Simulation summary

We ran r2SCAN on YRhSi$_{3}$ (space group Cmmm) and found that its unscreened intraband plasma energy is 4.00 eV, its lowest principal unscreened plasma frequency is 2.91 eV, its lowest plasmon energy is 17.55 eV, its solar absorptance α$_{s}$ (opaque) is 49 %, its fraction of daylight transmitted by a 10-nm-thick film is 34 % and its hyperbolic window width is 0.00 eV.

We ran r2SCAN on TaNb$_{14}$In (space group P4/mmm) and found that its unscreened intraband plasma energy is 5.34 eV, its lowest plasmon energy is 20.58 eV, its plasmonic quality factor −ε$_{1}$/ε$_{2}$ at 633 nm is 0.52, its solar absorptance α$_{s}$ (opaque) is 32 %, its fraction of daylight transmitted by a 10-nm-thick film is 23 % and its hyperbolic window width is 0.00 eV.

When Fe$_{2}$CoSi (space group Pmmm) is calculated with r2SCAN, the unscreened intraband plasma energy is 4.60 eV, the lowest principal unscreened plasma frequency is 4.47 eV, the lowest plasmon energy is 19.73 eV, the solar absorptance α$_{s}$ (opaque) is 42 %, the fraction of daylight transmitted by a 10-nm-thick film is 24 % and the hyperbolic window width is 0.00 eV.

We ran r2SCAN on IrAgZn$_{2}$ (space group P4/mmm) and found that its unscreened intraband plasma energy is 6.48 eV, its lowest principal unscreened plasma frequency is 6.18 eV, its solar absorptance α$_{s}$ (opaque) is 39 %, its fraction of daylight transmitted by a 10-nm-thick film is 27 %, its hyperbolic window width is 0.00 eV and its absorptive part ε$_{2}$ of the interband dielectric function averaged from 800 to 2500 nm is 14.

We ran r2SCAN+rVV10 on Ag3GeTe4 (space group I-42m) and found that its unscreened intraband plasma energy is 2.71 eV, its lowest principal unscreened plasma frequency is 2.66 eV, its lowest plasmon energy is 13.41 eV, its solar absorptance α$_{s}$ (opaque) is 69 %, its fraction of daylight transmitted by a 10-nm-thick film is 66 % and its hyperbolic window width is 0.00 eV.

We ran r2SCAN on UAu2Sn (space group I4/mmm) and found that its unscreened intraband plasma energy is 3.83 eV, its lowest principal unscreened plasma frequency is 3.42 eV, its lowest plasmon energy is 13.34 eV, its plasmonic quality factor −ε$_{1}$/ε$_{2}$ at 633 nm is 0.61, its solar absorptance α$_{s}$ (opaque) is 36 % and its fraction of daylight transmitted by a 10-nm-thick film is 26 %.

When Ni7Ga (space group P-6m2) is calculated with r2SCAN, the unscreened intraband plasma energy is 4.59 eV, the lowest principal unscreened plasma frequency is 4.30 eV, the lowest plasmon energy is 12.10 eV, the plasmonic quality factor −ε$_{1}$/ε$_{2}$ at 633 nm is 0.50, the solar absorptance α$_{s}$ (opaque) is 29 % and the fraction of daylight transmitted by a 10-nm-thick film is 22 %.

We ran r2SCAN on Fe$_{2}$IrPt (space group P4/mmm) and found that its unscreened intraband plasma energy is 4.48 eV, its lowest principal unscreened plasma frequency is 3.58 eV, its lowest plasmon energy is 20.02 eV, its solar absorptance α$_{s}$ (opaque) is 36 %, its fraction of daylight transmitted by a 10-nm-thick film is 8 % and its hyperbolic window width is 0.00 eV.

When Ir2FeGa (space group I4/mmm) is calculated with r2SCAN, the unscreened intraband plasma energy is 4.67 eV, the lowest principal unscreened plasma frequency is 4.37 eV, the lowest plasmon energy is 20.39 eV, the solar absorptance α$_{s}$ (opaque) is 47 %, the fraction of daylight transmitted by a 10-nm-thick film is 16 % and the hyperbolic window width is 0.00 eV.

We ran r2SCAN on NiAgZn2 (space group R-3m) and found that its unscreened intraband plasma energy is 6.91 eV, its lowest principal unscreened plasma frequency is 6.39 eV, its lowest plasmon energy is 10.60 eV, its plasmonic quality factor −ε$_{1}$/ε$_{2}$ at 633 nm is 0.41, its solar absorptance α$_{s}$ (opaque) is 32 % and its fraction of daylight transmitted by a 10-nm-thick film is 30 %.

We ran r2SCAN on Mg$_{2}$Ge (magnesium germanide) (space group P4/nmm) and found that its unscreened intraband plasma energy is 4.03 eV, its lowest principal unscreened plasma frequency is 2.89 eV, its lowest plasmon energy is 1.00 eV, its above-plasmon transparency window width is 0.00 eV, its solar absorptance α$_{s}$ (opaque) is 50 % and its fraction of daylight transmitted by a 10-nm-thick film is 11 %.

When Ti$_{2}$CoGe$_{2}$ (space group C2/m) is calculated with r2SCAN, the unscreened intraband plasma energy is 2.70 eV, the lowest principal unscreened plasma frequency is 2.03 eV, the lowest plasmon energy is 18.44 eV, the solar absorptance α$_{s}$ (opaque) is 45 %, the fraction of daylight transmitted by a 10-nm-thick film is 23 % and the hyperbolic window width is 0.00 eV.